Computed values

Within MACE-MPA-0 (machine-learned potential), HfMoN (space group P3m1) is found to have an elastic constant C11 of 338.4 GPa, an elastic constant C12 of 147.7 GPa, an elastic constant C13 of 170.1 GPa, an elastic constant C33 of 363.8 GPa and an elastic constant C44 of -20.45 GPa. NbAlC (space group P4/nmm) was studied in PBEsol (remark: doubtful: the cell is unstable against strain in DFT), where its elastic constant C11 equals 306.6 GPa, its elastic constant C12 equals 214.8 GPa, its elastic constant C13 equals 99.35 GPa, its elastic constant C33 equals 157.7 GPa and its elastic constant C44 equals -16.20 GPa. zircon lutetium vanadate (pressure: 3 GPa) was studied in PET-OMAD-S (machine-learned potential), where its elastic constant C11 equals 158.1 GPa, its elastic constant C12 equals 54.42 GPa, its elastic constant C13 equals 64.69 GPa, its elastic constant C33 equals 280.0 GPa and its elastic constant C44 equals -31.71 GPa. ordered Ta$_{0.25}$Nb$_{0.75}$ (space group P4/mmm) was studied in PET-OMat-S (machine-learned potential), where its elastic constant C11 equals 222.6 GPa, its elastic constant C12 equals 147.9 GPa, its elastic constant C13 equals 147.6 GPa, its elastic constant C33 equals 224.0 GPa and its elastic constant C44 equals -1.24 GPa.